Calculated properties

bare (0001)-oriented cobalt surface, surface Co atom (bonded to 9 Co, and to Cl and Mo of the adsorbate; level with the adsorbate-free surface's top heavy atom; one of 4 alike) beside reacted MoCl5 (split into Cl4Mo (on Co) and Cl (on Co)), at a coverage of 1.19/nm² by r²SCAN on r²SCAN+rVV10 geometries (remark: other products may be lower) → ground-state QTAIM charge of Co 0.17 e, Bader charge on core-ionised Co, counting the hole's positive charge 0.03 e, ground-state local spin moment of Co 1.91 μ_B, on-site spin magnetic moment μs of Co (XPS final state, with core hole) 0.52 μ_B, initial-state ΔBE(Co 2p3/2) range across like atoms (max − min) 0.05 eV
interstitial Co in a-SiCN:H with 39 at.% H, charge state q = +3, lowest-energy site per supercell, averaged over supercells by DFT (r2SCAN) (remark: the glass is a bond-switching model; charge or spin leaves the guest in some cells) → net Bader charge of Co 1.09 e, total spin magnetic moment 2 μ_B
hexagonal NbN (space group P6̄m2), cobalt diffusion via vacancies, N-site substitutional–vacancy pair, vacancy also on the N site by DFT (r2SCAN) → net Bader charge of the Co atom in the transition state -0.97 e, transition-state cobalt magnetic moment 0.0 μ_B, V_rel (saddle point) 10.6 Å3, minimum Co-Nb distance at the transition state 2.25 Å
hexagonal Ti₃SiC₂ (space group P6₃/mmc), cobalt diffusion via vacancies, Si-site substitutional–vacancy pair, vacancy also on the Si site by DFT (r2SCAN) → net Bader charge of the Co atom in the transition state -0.96 e, transition-state cobalt magnetic moment 1.06 μ_B, V_rel (saddle point) 5.0 Å3, minimum Co-Si distance at the transition state 2.35 Å, minimum Co-Ti distance at the transition state 2.57 Å
uncovered (111) face of CoSi₂ with a terminal silicon–cobalt–silicon trilayer, surface Co atom (bonded to H and 7 Si; 0.6 Å below the adsorbate-free surface's top heavy atom) beside reacted H2S (split into SH (on Co and Si) and H (on Co)), at a coverage of 0.91/nm² by r²SCAN on r²SCAN+rVV10 geometries (remark: other products may be lower) → ground-state QTAIM charge of Co -0.96 e, Bader charge on core-ionised Co, counting the hole's positive charge -0.71 e